First-principles data

MGGAC run on hexagonal TaNb6C2N5 (space group P-6m2), Nb-site Pb (site 1 of 3), doped with 5.56% lead finished: DOS near EF (about ±0.4 eV) = 0.367 states/eV per atom